Simulation summary

At the HSE level, VRh8 (I4/mmm, #139) (at 3 GPa) shows an average volume per atom of 13.2 Å³ per atom.
At the PET-OMat-S (machine-learned potential) level, Mo2Ni (I4/mcm, #140) shows an average volume per atom of 14.1 Å³ per atom.
At the GGA-PBEsol level, Fe4TiSi3 (P4/mmm, #123) shows a min. optical phonon freq. at Γ (imag. as negative) of 207.9 cm^-1.
According to r²SCAN, ScHfAs (P4/nmm, #129) (keeping the ScHfSb lattice) has a calculated energy gap of 0.00 eV.
At the r2SCAN+D3(BJ)-ATM level, Mg4S2I3Br (Cm, #8) shows a reciprocal of the direction-averaged inverse hole effective mass of 0.569 m0.
According to DFT-LDA, Au3Mg (I4/mmm, #139) has a DOS near EF (about ±0.2 eV) of 0.297 states/eV per atom and an average Fermi velocity of 11.04 10⁵ m/s.
At the SCAN0 level, Sr3Mg2Ag2Bi4 (P-3m1, #164) shows a calculated minimum direct band gap of 0.450 eV.
According to TM, BiInSb2Te6 (C2, #5) (Imm2 ordering, 42% unlike pairs) has a DOS near EF (about ±0.4 eV) of 0.443 states/eV per atom.
According to r²SCAN, V2Cu (Fmmm, #69) (+1.6% (001) biaxial strain) has a maximum first-shell bond length around vanadium of 3.221 Å and a strain along the (001) plane normal of -1.562 %.
According to GGA-PBEsol, ZrNbC (P-3m1) (at 2.5 GPa) has a DOS near EF (about ±0.4 eV) of 0.729 states/eV per atom.
According to GGA-PBEsol, HgZn3Te4 (I-42m, #121) has a compression modulus of 48 GPa.
According to GAM, KIrO2 (P-3m1) has an average volume per atom of 14.1 Å³ per atom.
At the GGA-PBEsol level, Al7P4Sb3 (R3, #146) (-1% (11-20) biaxial strain) shows an average volume per atom of 23.5 Å³ per atom.
According to HSE, VMo2TaSe8 (P3m1, #156) (-1.5% [11-20] uniaxial strain) has a calculated energy gap of 0.00 eV.
According to r²SCAN, a two-dimensional structure of Zr3TeSeS4 has an EA of 5.11 eV.
At the GGA-PBEsol level, Sr4Se3 (R-3m, #166) shows an average volume per atom of 33.5 Å³ per atom.